Simulation summary

Crystal & Symmetry & System & Functional & Remark & Result \\
\hline
α-cristobalite SiO2(101) with 4.9 single silanols per nm² & - & band of the O-H stretch of weakly hydrogen-bonded OH bonded to Si (4 modes per cell) at the reacting site before the step O-MoOCl3* + H2O → O-MoOCl2(OH)* + HCl (earlier: MoOCl4 binds at O-H and loses Cl as HCl), 1.6 nm² cell & rev-vdW-DF2 & such values missed their lab check in r2SCAN+rVV10 & intensity-weighted band centre (harmonic) 3615 cm⁻¹ \\
clean Ru(0001) surface & - & band of the bend of CH bonded to two C and Ru (mixed with the bend of CH bonded to two C; skeletal bend at CH bonded to two C and Ru; the 5th highest in wavenumber of 6 such; 2 modes per cell) at the reacting site before the step C5H5* + H* → CpH (earlier: CpH dissociates at a bond to H), in-plane cell area of 1.0 nm² & DFT (PBEsol) & such values missed their lab check in r2SCAN+rVV10 & intensity-weighted band centre (harmonic) 751 cm⁻¹ \\
β-Si$_3$N$_4$(0001) surface terminated with 6.0 NH$_2$ and 6.0 NH per nm² & - & band of the symmetric N-H stretch of weakly hydrogen-bonded NH2 bonded to Si (3 modes per cell) at the reacting site before the step N-H* + SiPh(OMe)3 → N-SiPh(OMe)2* + MeOH, in-plane cell area of 1.5 nm² & DFT (PBEsol) & such values missed their lab check in r2SCAN+rVV10 & intensity-weighted band centre (harmonic) 3366 cm⁻¹ \\
cubic Sc$_2$O$_3$ & Ia$\bar{3}$ & vacancy–Al defect pair (V$_{\mathrm{Sc}}$–Al$_{\mathrm{Sc}}$), charge 0, C1 symmetry, local vibrational mode: the 2nd highest of 2 found about its light atoms, mostly of atoms other than the defect's Al and O & r2SCAN meta-GGA & its lab check passed, but had no case like this; may lie within the host's longitudinal optical band & ν$_{harm}$ 725 cm⁻¹; harmonic wavenumber after ¹⁶O → ¹⁸O isotopic substitution of one oxygen atom 1.81 Å from the defect's aluminum 715 cm⁻¹ \\
amorphous InGaZnO$_4$ surface with 6.9 OH groups per nm² & - & loss peak (mostly the O-H stretch of hydrogen-bonded OH bonded to Ga and In) in the infrared difference spectrum (after less before, reacting groups only, field normal to the surface, 20 cm-1 line width) of the step O-H* + MoO2Cl2 → O-MoO2Cl* + HCl, in-plane cell area of 1.2 nm² & r²SCAN+rVV10 & such values missed their lab check in r2SCAN+rVV10; one small patch, and a learned potential made the glass; the product may have lower forms & ν̃_harm 3369 cm⁻¹ \\
monoclinic HfO2 & P21/c & Si on Hf's site next to Ti on Hf's site, charge -1, C1 symmetry, local vibrational mode: the 3rd highest of 3, mainly a stretch of O-Si & HSE06 at r²SCAN's lattice & its lab check passed, but had no case like this; may lie within the host's longitudinal optical band & ν$_{harm}$ 874 cm⁻¹ \\
anatase TiO$_2$ & - & H–Y defect pair (H$_{\mathrm{i}}$–Y$_{\mathrm{Ti}}$), charge 0, C1 but nearly Cs symmetry, local vibrational mode: the highest of 2, mainly a stretch of O-H & HSE06 at r²SCAN's lattice & - & ν$_{harm}$ 3701 cm⁻¹ \\
GaN & - & F–In defect pair (F$_{\mathrm{i}}$–In$_{\mathrm{Ga}}$), charge -1, Cs symmetry, local vibrational mode: the highest of 7 found about its light atoms, mostly of atoms other than the defect's F & HSE06 at r²SCAN's lattice & further local modes may be missing & ν$_{harm}$ 831 cm⁻¹ \\
cubic Y2O3 & Ia-3 & interstitial O, charge +1, C1 symmetry, local vibrational mode: the only one, mainly a stretch of O-O & PBEsol at r²SCAN's lattice & its lab check passed, but had no case like this & ν$_{harm}$ 1012 cm⁻¹ \\
clean Si(001)-2×1 & - & band of the Ge-H stretch of GeH3 bonded to Si (the lower in wavenumber of 2 such; one mode per cell) at the reacting site after the step GeH4(g) → GeH3* + H* (at the two atoms of one dimer (bare Si and bare Sn)), 2.4 nm² cell & rev-vdW-DF2 & the product may have lower forms & ν̃_harm 2013 cm⁻¹ \\
alpha-quartz GeO$_2$ & P3$_1$21 & H–H defect pair (H$_{\mathrm{i}}$–H$_{\mathrm{i}}$), charge 0, C2 symmetry, local vibrational mode: the 3rd highest of 5, a rattling of H2 mixed with its rotation, which is far from harmonic, in a phonon gap & HSE06 at r²SCAN's lattice & its lab check passed, but had no case like this & ν$_{harm}$ 733 cm⁻¹ \\
monoclinic ZrO$_2$ & - & N–Ga defect pair (N$_{\mathrm{O}}$–Ga$_{\mathrm{Zr}}$), charge +3, at a 3-fold site of O, C1 symmetry, local vibrational mode: the 2nd highest of 2, mainly a stretch of O-N & PBEsol at r²SCAN's lattice & its lab check passed, but had no case like this & ν$_{harm}$ 999 cm⁻¹ \\
ZnO & - & Si–Li defect pair (Si$_{\mathrm{Zn}}$–Li$_{\mathrm{Zn}}$), charge +1, Cs symmetry, local vibrational mode: the highest of 8 found about its light atoms, mainly a stretch of O-Si & RPBE at r²SCAN's lattice & its lab check passed, but had no case like this; further local modes may be missing & ν$_{harm}$ 860 cm⁻¹ \\
GaP & - & H–N defect pair (H$_{\mathrm{i}}$–N$_{\mathrm{P}}$), charge -1, C2v symmetry, local vibrational mode: the highest of 6, an asymmetric Ga-H-Ga stretch & HSE06 at r²SCAN's lattice & the cell may be too small & ω$_{harm}$ (64-site cell, 1 k-point) 1308 cm⁻¹ \\
hydroxyl-covered (0001) face of alpha-Al$_2$O$_3$ with 15.3 bridged OH groups/nm² & - & band of the umbrella of CH3 bonded to Si (3 modes per cell) at the reacting site before the step O-SiMe3* + Al2Me6 → O-Al2Me5* + SiMe4 (earlier: SiMe3(NMe2) binds at O-H and loses NMe2 as HNMe2), in-plane cell area of 1.4 nm² & r²SCAN+rVV10 & such values missed their lab check in r2SCAN+rVV10 & intensity-weighted band centre (harmonic) 1246 cm⁻¹; harmonic vibrational frequency upon H-to-D isotopic substitution 992 cm⁻¹ \\
bare Ta(110) & - & band of the bend of CH bonded to two C and two Ta (mixed with the C-C stretch of CH bonded to two C and two Ta; the 6th highest in wavenumber of 9 such; 3 modes per cell) at the reacting site after the step RuCp2 → Ru(C5H5)* + C5H5*, 1.2 nm² cell & r²SCAN+rVV10 & such values missed their lab check in r2SCAN+rVV10; the product may have lower forms & intensity-weighted band centre (harmonic) 879 cm⁻¹; harmonic vibrational frequency upon H-to-D isotopic substitution 727 cm⁻¹ \\
ZrSiO$_4$ & I4$_1$/amd & H–P defect pair (H$_{\mathrm{i}}$–P$_{\mathrm{Si}}$), charge -2, C1 symmetry, local vibrational mode: the 2nd highest of 2, a bend or wag of H across its bond to P & RPBE at r²SCAN's lattice & the structure may be metastable in r2SCAN & ν$_{harm}$ 1441 cm⁻¹ \\
CuAu-I ordered InGaAs2 & P-4m2 & Be on Ga's site next to Si on In's site, In and Ga in alternate (001) planes (the real alloy is mostly random), charge 0, C1 symmetry, local vibrational mode: the 3rd highest of 6, shared by the defect's Be and Si & HSE06 at r²SCAN's lattice & - & ω$_{harm}$ (64-site cell, 1 k-point) 375 cm⁻¹ \\
bare Mo(110) & - & band of the Ti-Cl stretch of Cl bonded to Mo and Ti (one mode per cell) at the reacting site after the step TiCl3* → TiCl2* + Cl* (earlier: TiCl4 dissociates at its bond to Cl), 1.1 nm² cell & rev-vdW-DF2 & such values missed their lab check in r2SCAN+rVV10; the product may have lower forms & ν̃_harm 352 cm⁻¹ \\
clean Rh(111) surface & - & band of the antisymmetric deformation of CH3 bonded to Al and Rh (one mode per cell) at the reacting site after the step AlMe3 → AlMe2* + Me*, in-plane cell area of 1.0 nm² & rev-vdW-DF2 & such values missed their lab check in r2SCAN+rVV10; the product may have lower forms & ν̃_harm 1357 cm⁻¹ \\
bare Ir(111) & - & band of the O-H stretch of weakly hydrogen-bonded OH bonded to two Ir (one mode per cell) at the reacting site after the step H2O → OH* + H* (H2O dissociates at a bond to H), 1.0 nm² cell & r²SCAN+rVV10 & such values missed their lab check in r2SCAN+rVV10; the product may have lower forms & ν̃_harm 3612 cm⁻¹; harmonic vibrational frequency upon H-to-D isotopic substitution 2629 cm⁻¹ \\
2H-MoS$_2$ & P6$_3$/mmc & vacancy–C defect pair (V$_{\mathrm{S}}$–C$_{\mathrm{S}}$), 2H polytype, at the measured lattice, charge 0, C3v symmetry, local vibrational mode: the highest of 2, 2-fold degenerate & RPBE & - & ν$_{harm}$ 720 cm⁻¹ \\
InP & - & P–Be defect pair (P$_{\mathrm{In}}$–Be$_{\mathrm{In}}$), charge +1, Cs symmetry, local vibrational mode: the 3rd highest of 14 found about its light atoms & HSE06 at r²SCAN's lattice & further local modes may be missing; the cell may be too small & ω$_{harm}$ (64-site cell, 1 k-point) 397 cm⁻¹ \\